DFT results

We ran PBEsol on HSE06 bands + spin-orbit coupling on tetragonal SnSi2 in #141 and found that its electron mobility at 300 K (in the basal plane) is 2003 cm²/(V s), its electron mobility at 300 K (normal to the strained plane) is 2003 cm²/(V s), its hole mobility at 300 K (mean over directions) is 4020 cm²/(V s), its hole mobility at 300 K (in the basal plane) is 4038 cm²/(V s), its hole mobility at 300 K (in the strained plane, on average) is 4011 cm²/(V s) and its hole mobility at 300 K (normal to the strained plane) is 4038 cm²/(V s).